PBEsol gives Ta self-diffusion along the Σ9 (114)[1-10] symmetric tilt grain boundary in bcc Ta (remark: the same calculation in r2SCAN missed its lab check; may depend on the cell's width) a Ta vacancy formation energy of 1.35 eV and a self-interstitial formation energy E_f^SIA of Ta of 0.95 eV.